Computed values

orthorhombic CdTi$_2$O$_5$ (space group Cmcm, #63); r²SCAN+rVV10; atomic volume: 12.3 Å³ per atom